DFT results

PBE gives GaB2N2P (space group No. 156) (lattice fixed to that of AlB2N2P) a mh* (harmonic average over directions) of 0.376 m₀.
r2SCAN gives LiPN2 (space group I-42d) a mh* (harmonic average over directions) of 1.210 m₀.
WC gives InBPSb (space group No. 160) (-1.5% equibiaxial strain in (0001)) (remark: doubtful: the gap is so narrow that the bands may be inverted) a mh* (harmonic average over directions) of 0.164 m₀.
PBEsol predicts that normal spinel Mg2TiO4 (space group No. 227) (remark: doubtful) has a mh* (harmonic average over directions) of 1.729 m₀.
PBEsol+D3+SOC gives cubic Rb2Se (at p = 1 GPa) a mh* (harmonic average over directions) of 2.262 m₀.
When ZnS (F-43m) is measured, the hole mass is 0.59 m_e (zincblende, 300 K). AM05 gives zinc-blende ZnS a mh* (harmonic average over directions) of 0.364 m₀.
PBEsol gives zinc-blende AlP (space group No. 216) a mh* (harmonic average over directions) of 0.342 m₀, a shear modulus (VRH average) of 45.99 GPa, a Young's modulus (Voigt–Reuss–Hill average) of 117.3 GPa, an elastic stiffness constant C11 of 128.3 GPa and an elastic stiffness constant C12 of 66.13 GPa.
PBEsol predicts that ordered Ga0.25Al0.75Sb (space group No. 156) has a mh* (harmonic average over directions) of 0.137 m₀.